Simulation summary

Al$_2$PN in P$\bar{4}$m2, tetragonal by GGA-PBEsol => elastic constant C44 84.18 GPa, Poisson's ratio (Hill average) 0.295, Vickers hardness (empirical estimate) 8.940 GPa, longitudinal speed of sound in a polycrystal 8.551 km/s, transverse speed of sound in a polycrystal 4.612 km/s, elastic Debye temperature 624.9 K
RbBiS2 in R-3m by PET-OMAD-S (machine-learned potential) => elastic constant C44 26.10 GPa, Poisson's ratio (Hill average) 0.254, longitudinal speed of sound in a polycrystal 3.642 km/s, transverse speed of sound in a polycrystal 2.092 km/s, elastic Debye temperature 227.8 K
NiCuAl3 in P3m1 by PET-OMat-S (machine-learned potential) => elastic constant C44 72.93 GPa, Poisson's ratio (Hill average) 0.231, longitudinal speed of sound in a polycrystal 6.883 km/s, transverse speed of sound in a polycrystal 4.071 km/s, elastic Debye temperature 553.8 K
TaAs in I4$_1$md, tetragonal by PET-OMAD-S (machine-learned potential) => elastic constant C44 91.06 GPa, Poisson's ratio (Hill average) 0.281, longitudinal speed of sound in a polycrystal 4.919 km/s, transverse speed of sound in a polycrystal 2.713 km/s, elastic Debye temperature 349.5 K